monoclinic Cr$_{4}$P$_{3}$ in No. 12; r²SCAN; nearest neighbours (Cr–P): 2.30 Å